formula & symmetry & theory & result \\
\hline
ordered ScLiTe$_{1.75}$Se$_{0.25}$ & R3m, No. 160 & DFT (LDA) & calculated bandgap 0.29 eV \\
Zr$_3$Co$_4$Ge$_4$ & Immm, No. 71 & DFT-PBEsol & volume per atom 14.5 A^3/atom \\